Computed values

sublimation 1/2 Os2(C5Me5)2H4(s) → OsC10H17(g), 2 formula units per primitive cell of the P2/c molecular crystal / r²SCAN-D4//rev-vdW-DF2 (remark: the same calculation in rev-vdW-DF2 missed its lab check on differences between like compounds) / electronic energy change on sublimation (no vibrational terms) 314.5 kJ mol⁻¹ / molar enthalpy of sublimation at T = 298 K 307.8 kJ mol⁻¹
ZnEt2/Re(0001) adsorption system with no coadsorbates, coverage 0.95 per nm², reacted: split into ZnC2H5 (on Re) and C2H5 (on Re), 1 Zn-C bond opened / vdW-DF2 (remark: the same calculation in r2SCAN+rVV10 missed its lab check) / reactive adsorption energy from the gas (negative if exothermic) -1.30 eV
sinoite (disilicon dinitride oxide), copper replacing silicon (CuSi), spin magnetic moments of 2 and 1 μB in charge states -1 and -2, respectively / DD-r²SCAN (remark: such values missed their lab check) / energy released on relaxing charge state -1 from the equilibrium geometry of charge state -2 to its own 0.76 eV / dimensionless Huang–Rhys coupling constant S for the defect relaxing in charge state -1 from its charge -2 geometry 11 / effective phonon frequency ħΩ for charge state -1 in the -1/-2 configuration coordinate diagram 55 meV / energy released on relaxing charge state -2 from the equilibrium geometry of charge state -1 to its own 0.78 eV / dimensionless Huang–Rhys coupling constant S for the defect relaxing in charge state -2 from its charge -1 geometry 12 / effective phonon frequency ħΩ for charge state -2 in the -1/-2 configuration coordinate diagram 55 meV
hafnia (HfO$_{2}$) (#29), aluminum–yttrium complex (AlHf–YHf), charge -1, spin 1/2, about C1 symmetry, nucleus: Hf with 7 O at 2.06 to 2.30 Å, 3.58 Å from the atom with the most spin / r²SCAN on HSE06 geometries (remark: this charge is never the stable one; the electron may be partly the host's own) / N↑ − N↓ in the atom's Voronoi cell -0.001 electrons
B diffusion along the coincidence interface of Mo(110) with Ti-terminated TiN(111), matched at 14:13 surface cells, rotated by 0.8°, TiN strained by 0.2% and -2.7% / DFT-PBEsol (remark: the same calculation in r2SCAN missed its lab check; an idealized interface) / B interstitial migration barrier along [$\bar{1}$11] 2.22 eV / B interstitial migration barrier along [1$\bar{1}$2] 2.22 eV
S-site-doped 2H-MoS$_{2}$ (P63/mmc) with an atomic ratio P/(S + P) of 1.56% (5.8×10²⁰ cm⁻³), neutral dopants periodically arranged in the layered bulk, cell fixed to the undoped r2SCAN+rVV10 one, spin-orbit interaction omitted / LAK on r²SCAN+rVV10 geometries (remark: the same calculation in HSE06 missed its lab check) / theoretical shift in band-gap energy when the undoped host is given as many holes, balanced by a uniform negative background charge 0.003 eV / m*$_{opt}$ (undoped host + jellium, same hole concentration) 0.838 m0 / bare plasma energy of the undoped host with the same number of holes in jellium 0.974 eV
Rh(CH2CHCH2)(CO) adsorbed on Si-terminated MnP-type RhSi(011) (axes b < a < c) precovered with 15.2 Si per nm², 1.58 nm² cell / rev-vdW-DF2 / Bader net charge Q$_{ads}$ -1.98 e / ΔΦ (after minus before adsorption) -0.19 eV / highest-frequency harmonic mode of the adsorbate 3016 1/cm
interstitial F at the coincidence interface of Si-terminated CoSi2(111) with Ti(0001), one solute atom per 0.86 nm², matched at 7:12 surface cells, rotated by 10.9°, Ti strained by -2.2% and -2.2% / DFT (r2SCAN) (remark: not checked against measurements; an idealized interface, with no sites tried inside the Ti; the partner has distorted; the fracture surfaces are metastable; the host has moments that may be an artifact; the interface was relaxed in a higher electronic state; the conductor would break within itself first) / free-surface segregation energy from its most stable form, which pushes one Co off its site into an interstice, in bulk CoSi2 (negative if bound) (solute on the CoSi2 fracture surface) -3.16 eV